Mn(NH3)3(H2O)3²⁺ (aq), geometry: octahedral, multiplicity: 6 by ωB97M-V/SMD//B3LYP-D4 with no outer waters → Wiberg bond order of the Mn–NH3 bond 0.20, Wiberg index of the manganese–water bond 0.13